HSE06@PBE predicts that Cs2FBr (space group P4/mmm) has a computed smallest direct gap of 5.540 eV.